Calculated properties

At the phonons at Γ and the response to a field (r2SCAN+rVV10) level, orthorhombic In4Se3 (indium selenide) (space group Pnnm) (temperature: 300, bands: hse06, carriers: holes, doping: 19) shows a static permittivity, as AMSET was given it of 27.3 and a polar phonon's effective energy of 15 meV.